| crystal | case | method | remark | shortest Al–O bond length [Å] | maximum Al–O bond length [Å] | interatomic distance of the Al-Cl bond (substrate to adsorbate) [Å] |
|---|---|---|---|---|---|---|
| bare α-Al2O3(0001) | surface Al atom (bonded to 3 O, and to Cl of the adsorbate; 0.3 Å above the adsorbate-free surface's top heavy atom; one of 3 alike) beside reacted SnCl4 (split into Cl3Sn (on Al and O) and Cl (on Al)), coverage 0.73 per nm² | r²SCAN+rVV10 | other products may be lower | 1.68 | 1.80 | 2.36 |